Computed values

Formula & Space group & Case & Functional & Remark & Result & experimental value \\
\hline
CrIr3 & P63/mmc & (0001) surface & DFT-r2SCAN & on the second side of (0001), nearest to Cr and Ir & barrier to splitting adsorbed H2O in r2SCAN 0.66 eV; energy of H2O's fragments side by side in r2SCAN -0.75 eV; transition-state energy for splitting H2O in r2SCAN -0.05 eV & - \\
trigonal Zn$_7$BeLi$_{24}$P$_4$ & P3m1 & - & DFT-r2SCAN & - & volume 13.7 Å³ per atom & - \\
ScHf2S6 & P-3m1 & - & RPBE & on (0001) & potential of zero charge in RPBE 1.42 V; double layer's capacitance in RPBE 7.3 μF/cm² & - \\
cubic B$_8$SbAs$_7$ & F$\bar{4}$3m & (110)-oriented surface & DFT-r2SCAN & - & work function 5.25 eV & - \\
tetragonal OsSc$_2$Ra & P4/nmm & - & DFT-r2SCAN & - & volume 35.2 Å³ per atom & - \\
rhombohedral Be$_3$Ac$_4$O$_9$ & R32 & - & DFT-r2SCAN & - & volume 14.0 Å³ per atom & - \\
vaterite-type YBO$_3$ & C2/c & ion: O, by: vacancy, directions: 1 & a search for hops corrected in HSE06 (with a learned potential, which alone relaxed some or all structures) & - & migration barrier for O by vacancies along the easiest path, by HSE06 2.02 eV & - \\
monoclinic Eu$_6$Cl$_3$F$_{11}$ & Pm & - & DFT-r2SCAN & - & volume 17.4 Å³ per atom & - \\
monoclinic Sc$_5$TlO$_8$ & C2/m & - & DFT-r2SCAN & - & bulk modulus 103 GPa & - \\
rhombohedral Bi$_3$SrBa$_6$KTe$_3$ & R3 & (3$\bar{2}$$\bar{1}$2)-oriented surface & r²SCAN+rVV10 & may be polar & surface energy 0.59 J/m² & - \\
monoclinic Nb$_2$Cu$_2$Se$_3$S & P2$_1$/c & - & r²SCAN+rVV10 & - & volume 18.0 Å³ per atom & - \\
tetragonal Ir$_4$Sr$_5$As$_4$Br$_2$F$_4$ & P4/nmm & - & r²SCAN+rVV10 & - & magnetic moment 0.00 μB per atom & - \\
Sc4P3 & I-43d & temperature: 1000, phases: crystal & DFT-r2SCAN & - & volume of the crystal at 1000 K, by ab initio dynamics 18.62 Å³ per atom & - \\
Ba2Sr2O(O2)3 & P4/mmm & (110) surface & r²SCAN+rVV10 & the crystal distorts in a learned potential & semilocal ionisation energy 3.34 eV; semilocal electron affinity 0.97 eV & - \\
monoclinic Ru$_2$Y$_5$O$_{12}$ & C2/m & - & DFT-r2SCAN & - & shear modulus 74 GPa; Young's modulus 195 GPa & - \\
2H-SiC & P6$_3$mc & start: r²SCAN & G0W0 from r²SCAN & - & least direct gap by G0W0 from r2SCAN 5.40 eV; excess of the least direct gap over the band gap by G0W0 from r2SCAN 1.89 eV & SiC (cubic, F-43m): smallest direct gap 6.0 eV (300 K) \\
LiVO2 & P63/mmc & (0001) surface & DFT-r2SCAN & - & ionization energy 1.42 eV & - \\
BaLa2Co2ThO8 & P4/mmm & (103) surface & DFT-r2SCAN & may be polar & surface energy 0.84 J/m² & - \\
orthorhombic UPb$_2$O$_5$ & Immm & - & HSE06+D3 & - & calculated band gap 3.20 eV & - \\
Li2CuPSe4 & I-4 & - & DFT-r2SCAN & - & bulk modulus 39 GPa & - \\
monoclinic Ta$_2$SnZr$_4$O$_{14}$ & C2/c & - & DFT-r2SCAN & - & formation energy -3.29 eV per atom & - \\
monoclinic InCd$_5$Cu$_2$S$_8$ & Pm & - & DFT-r2SCAN & the magnetic order is undecided & largest atomic moment 0.16 μB; magnetisation 0.02 T; size of the spin polarisation at Fermi level 38 %; lead of parallel spins over the best other order 2 meV per magnetic atom & - \\
johannsenite (MnCaSi$_2$O$_6$) & - & (110)-oriented surface & r²SCAN+U & - & ionization energy 5.93 eV & - \\
tetragonal Ti$_2$CN & P4/nmm & (001)-oriented surface & DFT-r2SCAN & - & work function 2.93 eV & - \\
MgPdBr6 & P-31c & start: r²SCAN & GW (G0W0 from r²SCAN) & - & calculated band gap 2.60 eV & - \\
triclinic W$_5$Na$_4$S$_{20}$ & P1 & - & DFT-r2SCAN & - & magnetic moment 0.00 μB per atom & - \\
NaSc2HfTaN5 & Cm & - & DFT-r2SCAN & - & formation energy -1.73 eV per atom & - \\
tetragonal GaFe$_8$ & I4/mmm & - & DFT-r2SCAN & - & magnetic moment 2.32 μB per atom & - \\
tetragonal VCa$_4$O$_5$ & I4/m & - & r²SCAN+U & - & lead of parallel spins over the best other order -26 meV per magnetic atom & - \\
cubic Hf$_3$N$_4$ & I$\bar{4}$3d & (211)-oriented surface & DFT-r2SCAN & may be polar & surface energy 2.21 J/m² & - \\
rhombohedral Be$_{15}$Ti$_2$Si$_2$ & R$\bar{3}$m & - & a learned potential, on a structure that the potential relaxed and DFT didn't & - & volume by a learned potential, on a structure that it relaxed and DFT didn't 9.32 Å³ per atom; formation energy by a learned potential, on a structure that it relaxed and DFT didn't -0.093 eV per atom; energy above rivals by a learned potential, on a structure that it relaxed and DFT didn't 84 meV per atom & - \\
Hf2Zr3Ge5 & Cmcm & - & DFT-r2SCAN & - & mean energy of a set of vacancies 1.37 eV & - \\